Relaxed structures from a DFT study of these cases:
- bulk polar (Pca21) ZrO2; stress-free
- bulk hcp Ru; stress-free
- a shorted capacitor of polar (Pca21) ZrO2 (111) between Ru(0001) electrodes; 6 cation planes thick, hcp Ru strained to fit the film, abrupt single-domain model

They can include metastable forms, forms that only their symmetry keeps from distorting, and reference structures, such as a clean host or a free molecule. Many lattices were held, and may come from another functional. Learned potentials proposed many of the starting structures, and made any amorphous part.

A periodic stack of film and electrode (47 O, 42 Ru and 24 Zr atoms), relaxed in r2SCAN+rVV10 with its third lattice vector free:
113
Lattice="-3.5037 6.2559 0 -7.3049 0 0 1.4088 1.3855 30.7711" pbc="T T T"
Zr -8.985 3.226 0.136
O -3.55 1.993 0.478
O -9.062 5.419 0.936
O -6.936 2.919 0.953
O -0.645 0.412 1.715
O -4.599 3.789 1.91
O -6.843 6.253 2.076
O -1.849 3.214 2.255
O -5.501 1.169 2.806
Zr -3.563 2.056 2.76
Zr -7.308 2.106 2.89
Zr -8.703 5.295 2.993
Zr -5.179 5.359 3.081
O -6.978 4.12 3.502
O -1.744 1.224 3.829
O -3.211 5.107 3.891
O -4.115 2.561 4.65
O -8.098 5.87 4.961
O -6.861 2.131 5.087
O -5.356 5.348 5.225
O -1.705 3.306 5.723
Zr -7.037 4.161 5.758
Zr -1.402 1.169 5.928
Zr -3.509 4.238 5.856
Zr -5.175 1.245 6.034
O -3.179 6.249 6.458
O -5.224 3.352 6.795
O -3.207 0.996 6.852
O -7.613 4.674 7.638
O -0.8 1.748 7.91
O -3.053 4.259 8.046
O -5.355 1.222 8.176
O -5.207 5.429 8.682
Zr -3.238 6.295 8.71
Zr -7.013 6.365 8.815
Zr -4.898 3.3 8.901
Zr -1.373 3.373 9
O -3.18 2.122 9.425
O -6.707 3.122 9.816
O -8.734 5.488 9.766
O -0.313 0.546 10.587
O -4.301 3.87 10.889
O -6.562 6.372 10.994
O -1.555 3.357 11.141
O -5.206 1.309 11.651
Zr -3.24 2.149 11.672
Zr -7.025 2.236 11.762
Zr -8.406 5.424 11.87
Zr -4.88 5.5 11.974
O -6.666 4.249 12.413
O -1.452 1.349 12.687
O -2.91 5.285 12.788
O -3.736 2.597 13.603
O -7.706 6.075 13.821
O -6.635 2.202 13.922
O -5.057 5.537 14.144
O -1.404 3.489 14.473
Zr -6.825 4.315 14.664
Zr -1.043 1.303 14.767
Zr -3.275 4.333 14.76
Zr -4.93 1.356 14.909
O -2.828 6.408 15.318
O -5.096 3.432 15.467
Ru -3.395 1.368 17.364
Ru -0.908 2.299 17.44
Ru -7.586 4.962 17.427
Ru -9.705 6.651 17.398
Ru -5.475 3.225 17.461
Ru -2.867 4.051 17.525
Ru -4.978 5.861 17.478
Ru -5.042 1.648 19.448
Ru -2.421 2.547 19.542
Ru -7.098 3.469 19.488
Ru -4.446 4.351 19.52
Ru -1.817 5.242 19.513
Ru -6.522 6.136 19.491
Ru -3.883 7.048 19.474
Ru -3.503 1.368 21.584
Ru -0.836 2.27 21.588
Ru -5.535 3.149 21.576
Ru -2.891 4.061 21.597
Ru -7.571 4.953 21.593
Ru -4.944 5.852 21.587
Ru -2.315 6.748 21.574
Ru -5.05 1.652 23.719
Ru -2.396 2.552 23.708
Ru -7.099 3.451 23.721
Ru -4.463 4.339 23.699
Ru -1.82 5.251 23.723
Ru -6.51 6.12 23.719
Ru -3.854 7.033 23.733
Ru -3.464 1.379 25.789
Ru -5.537 3.161 25.793
Ru -2.896 4.056 25.787
Ru -7.596 4.926 25.847
Ru -4.918 5.828 25.813
Ru -0.858 2.251 25.85
Ru -2.313 6.736 25.877
Ru -4.934 1.758 27.827
Ru -2.406 2.531 27.816
Ru -4.425 4.345 27.78
Ru -6.473 6.1 27.785
Ru -7.076 3.383 27.852
Ru -1.876 5.225 27.9
Ru -3.945 6.983 27.935
O -6.455 5.867 29.751
O -4.237 2.432 29.911
O 0.335 3 29.886
O -1.904 5.577 30.001
O -4.091 6.736 30.3
Zr -3.804 4.565 30.647
Zr -2.129 7.589 30.63
Zr -5.962 7.611 30.712
